Simulation summary

r²SCAN+rVV10 predicts that the (101) face of defect chalcopyrite CdGa₂Te₄ (#82) (remark: may be polar) has a surface formation energy of 0.54 J m⁻².
HSE06+D3 predicts that Si₆Sb₃As (#160) has a calculated smallest direct band-gap energy E_g,dir of 0.52 eV, a density ρ of 4.20 g/cc and a formation energy with respect to competing phases of 134 meV per atom.
DFT-PBEsol predicts that the magnesium cobalt germanide MgCoGe (#129) has a density ρ of 5.73 g/cc, a formation energy with respect to competing phases of -67 meV per atom and a DOS at E_F of 0.56 per eV per atom.
DFT-HSE06 predicts that Te₃Se (#152) has a calculated band gap of 0.54 eV.
DFT-r2SCAN gives the (110) face of AgCuHgGeTe₄ (#82) a surface formation energy of 0.35 J m⁻².
DFT-r2SCAN gives the (331) surface of AgAuZn2 (Fm-3m) a surface formation energy of 1.01 J m⁻².
r²SCAN+rVV10 predicts that the (100) face of mercury indium telluride HgIn₆Te₄ (#2) (remark: perhaps lowered by a distortion) has a surface formation energy of 0.34 J m⁻².
revTPSS gives B19 MgCd a density ρ of 5.50 g/cc and a DOS at E_F of 0.29 per eV per atom.